Calculated properties

PBEsol ΔSCF on r2SCAN+rVV10 geometries run on clean W(110), O atom (bonded to C, and to 2 W of the surface) of intact adsorbed EtCOOH, at a coverage of 0.88/nm² (remark: its lab check passed, but had no case like this) finished: O 1s core-level binding energy relative to EF (calibrated against one experimental peak) = 531.79 eV
DFT-r2SCAN run on extra Li atom in densified amorphous SiO2, charge +1, Fermi level at the gap centre, ⟨lowest-energy site⟩ averaged over the simulation cells (remark: not checked against measurements; the glass is a bond-switching model) finished: dissolution energy relative to bulk Li = -1.95 eV, solution energy relative to a free Li atom = -3.53 eV
harmonic transition-state theory on r2SCAN+rVV10//rev-vdW-DF2 run on COOH* ⟶ CO2* + H* at the Si-terminated (011) facet of IrSi (lattice constants b < a < c) (remark: the same calculation in rev-vdW-DF2 missed its lab check on barriers) finished: log10 of the forward rate coefficient in s⁻¹ at 200 °C = 8.2, log10 of the forward rate coefficient in s⁻¹ at 300 °C = 9.0, log10 of the forward rate coefficient in s⁻¹ at 400 °C = 9.6, log10 of the reverse reaction rate per site in s⁻¹ at unit coverages and 300 °C = 6.0
HSE06 on r2SCAN+rVV10 geometries run on layered hexagonal phase of Al0.67Sc0.33N with a lanthanum cation fraction of 4.17%, constrained to stay flat, relaxed lattice parameters and positions (zero stress), one Al30Sc16La2N48 SQS, no configurational averaging (remark: not checked against measurements) finished: energy relative to the wurtzite phase = 125.3 meV per formula unit